Relaxed structures from a DFT study of the gas-phase abstraction Ir(MeCp)(chd) + F → Ir(cyclo[CH2CHCHCHCHCH])(MeCp) + HF; chd: 1,3-cyclohexadiene

They can include metastable forms and fragments. Learned potentials proposed many of the starting structures.

The reactants' complex (12 C, 1 F, 15 H and 1 Ir atoms, doublet), relaxed in ωB97X-D3(BJ):
29
pbc="F F F"
Ir 0.259 0.187 -0.355
C 1.327 -1.18 -3.175
H 0.301 -1.501 -3.403
H 1.825 -2.004 -2.646
H 1.859 -0.998 -4.122
C 1.314 0.059 -2.33
C 2.252 0.379 -1.289
H 3.116 -0.219 -1.003
C 1.828 1.612 -0.682
H 2.336 2.14 0.125
C 0.659 2.068 -1.39
H 0.111 2.988 -1.19
C 0.368 1.128 -2.426
H -0.469 1.174 -3.121
C -0.541 1.09 1.403
H -0.133 2.102 1.492
C -2.011 0.975 1.495
H -2.608 1.864 1.268
C -2.608 -0.176 1.841
H -3.702 -0.221 1.891
C -1.849 -1.449 2.089
H -2.327 -2.015 2.906
H -1.945 -2.064 1.18
C -0.356 -1.244 2.4
H 0.204 -2.151 2.128
H -0.227 -1.108 3.491
C 0.28 -0.024 1.754
H 1.288 0.198 2.124
F -0.552 -1.609 -0.457

The reactants' complex (12 C, 1 F, 15 H and 1 Ir atoms, doublet), relaxed in ωB97X-D3(BJ):
29
pbc="F F F"
Ir 0.402 -0.432 -0.594
C 0.082 2.673 -1.717
H -0.988 2.555 -1.943
H 0.176 3.104 -0.711
H 0.509 3.394 -2.433
C 0.799 1.359 -1.814
C 0.515 0.311 -2.746
H -0.318 0.292 -3.448
C 1.464 -0.735 -2.538
H 1.469 -1.694 -3.056
C 2.395 -0.325 -1.53
H 3.26 -0.887 -1.181
C 1.964 0.963 -1.058
H 2.466 1.573 -0.306
C -0.394 0.619 1.081
H -0.012 1.645 1.056
C -1.857 0.481 1.241
H -2.486 1.321 0.928
C -2.408 -0.63 1.751
H -3.498 -0.692 1.85
C -1.611 -1.847 2.128
H -2.031 -2.293 3.046
H -1.755 -2.585 1.325
C -0.104 -1.59 2.316
H 0.093 -1.351 3.378
H 0.456 -2.51 2.096
C 0.47 -0.426 1.524
H 1.48 -0.138 1.839
F -0.538 -2.156 -0.486
